Simulation summary

crystal	case	theory	remark	ΔE_ads before reaction (negative if bound) [eV]	reaction energy from the separated reactants to the product [eV]	reaction energy from the separated reactants to the product, at the best site found [eV]
α-cristobalite SiO2(101) with 4.9 single silanols per nm²	etch step (*O)2(*S)SiF + HCl(g) → (*O)(*S)SiClF + *OH (HCl breaking the Si-O back bond; S in place of one of the site's O neighbours), 1.63 nm² cell	r2SCAN+rVV10	not checked against measurements	-0.34	0.77	0.22